First-principles data

Task: estimate the vdW-DF result for copper germanium selenide (Cu₂GeSe₃) [P31m, No. 157].
Answer: density of electronic states g(E) within roughly 0.4 eV on either side of the Fermi level 0.475 states/eV per atom

Q: What does DFT-PBEsol give for Zn-site In (InZn) in Co₃ZnC [R3̄m, No. 166] (1/7 substitution)?
A: The density of electronic states g(E) within roughly 0.4 eV on either side of the Fermi level is 0.960 states/eV per atom, the spin polarisation near the Fermi level is -23.99 %, the net magnetic moment of the simulation cell (spin only) is 6.177 μ_B and the largest local spin magnetic moment μ_spin is 0.347 μ_B.

Task: estimate the DFT-r2SCAN result for P-site As (AsP) (4-fold site) in LaCu₄P₃ [P4/mmm, No. 123] (1/12 substitution).
Answer: density of electronic states g(E) within roughly 0.4 eV on either side of the Fermi level 0.345 states/eV per atom

Q: What does DFT-r2SCAN give for a neutral Ga vacancy defect (VGa) (site 2 of 3) in MgY₄Ga₃ [P4/mmm, No. 123] (32-site supercell)?
A: The density of electronic states g(E) within roughly 0.4 eV on either side of the Fermi level is 0.634 states/eV per atom.

Q: What does LDA (VWN) give for a neutral Cu vacancy defect (VCu) in AuCu₄In [F4̄3m, No. 216] (24-site supercell)?
A: The density of electronic states g(E) within roughly 0.4 eV on either side of the Fermi level is 0.335 states/eV per atom.

Task: estimate the WC result for a neutral Ba vacancy defect (VBa) (9-fold site) in Ba₃Ti₄O₉ [R3̄m, No. 166] (32-site supercell).
Answer: density of electronic states g(E) within roughly 0.4 eV on either side of the Fermi level 0.408 states/eV per atom, spin polarisation near the Fermi level 29.92 %, net magnetic moment of the simulation cell (spin only) 3.961 μ_B and largest local spin magnetic moment μ_spin 0.767 μ_B

Task: estimate the LAK result for a neutral Cs vacancy defect (VCs) in Cs₂TcCl₄I₂ [I4/mmm, No. 139] (36-site supercell).
Answer: density of electronic states g(E) within roughly 0.4 eV on either side of the Fermi level 0.891 states/eV per atom

Q: What does DFT-r2SCAN give for Hf-site Zr (ZrHf) in HfTa₂N [P4/nmm, No. 129] (1/8 substitution)?
A: The density of electronic states g(E) within roughly 0.4 eV on either side of the Fermi level is 0.631 states/eV per atom.

Task: estimate the WC result for Sb-site Te (TeSb) (site 1 of 2) in ordered In₀.₇₅Ga₀.₂₅Sb [C2, No. 5] (1/12 substitution).
Answer: density of electronic states g(E) within roughly 0.4 eV on either side of the Fermi level 0.434 states/eV per atom

Task: estimate the r²SCAN+rVV10 result for SnSbAs₂ [R3m, No. 160] (remark: doubtful: the average over energy may be far from the value at the Fermi level itself, and can even change the other way).
Answer: density of electronic states g(E) within roughly 0.4 eV on either side of the Fermi level 0.394 states/eV per atom

Task: estimate the HSEsol result for CaCo₅Zn₇ [C2, No. 5].
Answer: density of electronic states g(E) within roughly 0.4 eV on either side of the Fermi level 0.270 states/eV per atom, spin polarisation near the Fermi level 3.53 % and largest local spin magnetic moment μ_spin 2.053 μ_B

Task: estimate the DFT-PBEsol result for TaWS4 [Pmmn].
Answer: density of electronic states g(E) within roughly 0.4 eV on either side of the Fermi level 0.442 states/eV per atom

Q: What does WC give for S-site Cl (ClS) (6-fold site) in Ta₃S₄ [P6₃/m, No. 176] (1/16 substitution)?
A: The density of electronic states g(E) within roughly 0.4 eV on either side of the Fermi level is 0.371 states/eV per atom.

Task: estimate the DFT-HSE06 result for a neutral Al antisite on the Ru site (AlRu) in LaRuPd₂Al₄ [R3̄m, No. 166] (32-site supercell).
Answer: density of electronic states g(E) within roughly 0.4 eV on either side of the Fermi level 0.348 states/eV per atom

Q: What does DFT-r2SCAN give for a neutral La vacancy defect (VLa) (8-fold site) in La₂CoGe₂ [C2/m, No. 12] (30-site supercell)?
A: The density of electronic states g(E) within roughly 0.4 eV on either side of the Fermi level is 0.824 states/eV per atom.

Q: What does DFT-PBEsol give for Pd-site Sn (SnPd) (next to 2 Pd and 8 Ti) in Ti₃Pd₅ [P4/mmm, No. 123] (1/20 substitution)?
A: The density of electronic states g(E) within roughly 0.4 eV on either side of the Fermi level is 0.739 states/eV per atom.

Q: What does DFT-r2SCAN give for a neutral Ge vacancy (site 7 of 7) in SnGe5 [Pmm2] (24-atom cell)?
A: The density of electronic states g(E) within roughly 0.4 eV on either side of the Fermi level is 0.256 states/eV per atom.

Q: What does DFT-PBEsol give for Cu7Zn [Fm-3m]?
A: The density of electronic states g(E) within roughly 0.4 eV on either side of the Fermi level is 0.291 states/eV per atom.

Q: What does DFT (LDA) give for Pt₅Pd₂Zn [Pbam, No. 55]?
A: The density of electronic states g(E) within roughly 0.4 eV on either side of the Fermi level is 1.117 states/eV per atom.

Task: estimate the rev-vdW-DF2 result for a neutral C interstitial (Cᵢ) in Ta₈Mo [I4/mmm, No. 139] (27-site supercell) (remark: doubtful).
Answer: density of electronic states g(E) within roughly 0.4 eV on either side of the Fermi level 1.040 states/eV per atom

Q: What does r²SCAN+rVV10 give for Ba₄Mg₂RhCu [P6̄m2, No. 187]?
A: The density of electronic states g(E) within roughly 0.4 eV on either side of the Fermi level is 0.827 states/eV per atom.

Q: What does TM give for a neutral Y antisite on the Ag site (YAg) in YPdAuAg [I4̄m2, No. 119] (32-site supercell)?
A: The density of electronic states g(E) within roughly 0.4 eV on either side of the Fermi level is 0.486 states/eV per atom.

Q: What does DFT-HSE06 give for Zr₂Zn₃Ga₃ [Pmmm, No. 47]?
A: The density of electronic states g(E) within roughly 0.4 eV on either side of the Fermi level is 0.218 states/eV per atom.

Task: estimate the DFT-PBEsol result for a neutral Lu vacancy in LuRhSn [P31m] (27-atom cell).
Answer: density of electronic states g(E) within roughly 0.4 eV on either side of the Fermi level 0.577 states/eV per atom

When CoPd3 (phase not stated) is measured, the ordered moment is 2 μB (for Co, neutron diffraction).
Q: What does DFT-PBEsol give for CoPd3 [P63/mmc]?
A: The density of electronic states g(E) within roughly 0.4 eV on either side of the Fermi level is 1.395 states/eV per atom, the spin polarisation near the Fermi level is -61.83 %, the largest local spin magnetic moment μ_spin is 2.071 μ_B and the mixing enthalpy (reference states: Co and Pd, both in space group P63/mmc) is 30.88 meV/atom.

Task: estimate the DFT-PBEsol result for TaV3Pt4 [Fmm2].
Answer: density of electronic states g(E) within roughly 0.4 eV on either side of the Fermi level 0.928 states/eV per atom and VPt–TaPt mixing energy (Pmma endmembers as reference) 5.411 meV/atom

Task: estimate the DFT-r2SCAN result for MnRuFeGa [R3m].
Answer: density of electronic states g(E) within roughly 0.4 eV on either side of the Fermi level 0.784 states/eV per atom and largest local spin magnetic moment μ_spin 3.257 μ_B

Task: estimate the DFT (LDA) result for Ta-site Mn (MnTa) (site 2 of 2) in 6R-tantalum diselenide (1/8 substitution).
Answer: density of electronic states g(E) within roughly 0.4 eV on either side of the Fermi level 0.485 states/eV per atom, spin polarisation near the Fermi level -15.07 %, net magnetic moment of the simulation cell (spin only) 1.352 μ_B and largest local spin magnetic moment μ_spin 1.649 μ_B

Q: What does TM give for Hf₃Rh₂PdGaAl₂ [Cm, No. 8]?
A: The density of electronic states g(E) within roughly 0.4 eV on either side of the Fermi level is 0.470 states/eV per atom.

Q: What does DFT (LDA) give for a neutral Y vacancy defect (VY) in Y₆In₂NO [Fm3̄m, No. 225] (40-site supercell)?
A: The density of electronic states g(E) within roughly 0.4 eV on either side of the Fermi level is 0.485 states/eV per atom.

Q: What does r²SCAN+D3(BJ) give for a neutral Sr vacancy defect (VSr) in SrMgAgAl₂ [Imm2, No. 44] (25-site supercell)?
A: The density of electronic states g(E) within roughly 0.4 eV on either side of the Fermi level is 0.472 states/eV per atom.

Task: estimate the DFT-HSE06 result for a neutral Fe vacancy in FePtNi2 [I4/mmm] (32-atom cell) (remark: doubtful: the cells may be in different spin or electronic states, so their differences needn't come from the stated change).
Answer: density of electronic states g(E) within roughly 0.4 eV on either side of the Fermi level 0.317 states/eV per atom, spin polarisation near the Fermi level -37.72 % and net magnetic moment of the simulation cell (spin only) 42.3 μ_B